At the r2SCAN level, CuPt₃O₄ (Pm-3n, #223) shows an energy of formation of -0.44 eV per atom.
At the r2SCAN+rVV10 level, RaSr₂Bi₂ (P-3m1, #164) shows an energy of formation of -1.09 eV per atom.